Simulation summary

Calculations on HgLi2SiTe4 (I-42m) with perturbation theory (r2SCAN) yield an electronic relative permittivity ε_el provided to AMSET of 7.7. With r2SCAN, we obtain for Ag2SO4 (Fd-3m) an ε_elec from r2SCAN of 3.80. Calculations on Ga4Au3Sr (P4/mmm) with r2SCAN yield a formation enthalpy of -0.48 eV/atom. Calculations on Sc3AsTe2 (R-3m) with r2SCAN, from the optical spectrum yield an intraband plasma frequency of 3.39 eV. With r2SCAN, we obtain for BiU2ON (I-4m2) a volume of 19.8 A^3/atom. Calculations on HfZnN2 (P3m1) with G0W0 from r2SCAN (with r2SCAN's spin-orbit coupling added) yield a theoretical direct QP gap (G₀W₀+SOC) of 3.67 eV and a lowest direct bandgap relative to the fundamental bandgap (one-shot GW with spin-orbit interaction) of 0.35 eV. With r2SCAN, we obtain for Hg3BeTe4 (I-42m) a formation enthalpy of -0.25 eV/atom. Calculations on Ta2HfC3 (P-3m1) with r2SCAN yield a volume of 11.5 A^3/atom. With r2SCAN, we obtain for ZnMg2S3 (Cmc21) a Debye velocity v_D of 3.36 km s⁻¹, a maximum speed of sound in any direction of 6.23 km s⁻¹, a slowest speed of sound in any crystal direction of 2.84 km s⁻¹, an acoustic impedance Z (polycrystal) of 16.2 MRayl and an amorphous limit of the lattice thermal conductivity at 300 K from the Cahill model of 0.77 W m-1 K-1. Calculations on GaInAg2Te4 (I-4) with r2SCAN yield a lattice thermal conductivity along the most conductive direction at 300 K (BTE, r2SCAN) of 1.72 W m-1 K-1. With HSE06, we obtain for SnAg2Cl6 (R-3) a theoretical E_g (direct) of 3.53 eV, a mass per unit volume of 3.42 g/cc and an energy relative to the most stable decomposition products of -11 meV atom⁻¹. Calculations on Gd2AsO5 (P4/n) with Boltzmann equation in the hybrid HSE06 yield an off-diagonal share of the lattice thermal conductivity at 300 K in an HSE06 BTE calculation of 10.24 % and a HSE06 mean relative line width of the phonon modes at 300 K from the Peierls-Boltzmann equation of 2.25 %. With r2SCAN, we obtain for Sc3YO6 (Ia-3) a total magnetic moment per atom of 0.00 μB per atom. Calculations on LiZn2InTe4 (I-42m) with HSE06 yield a theoretical electronic band gap of 2.26 eV. With r2SCAN+D4, we obtain for germanium ditelluride (P-3m1) a formation enthalpy of 0.06 eV/atom. With r2SCAN, we obtain for Cu3TbS3 (R-3) a volume of 17.5 A^3/atom.